Calculated properties

crystal & space group & system & theory & ΔE vs. the undeformed cell [meV atom⁻¹] & average in-plane normal stress (+ tensile, − compressive) [GPa] \\
\hline
Ca1 Cu1 Pt1 Si2 & I-4m2, no. 119 & biaxial ε_∥ = +2.4%, (001) plane & PET-OMAD-S (machine-learned potential) & 7.983 & 3.239 \\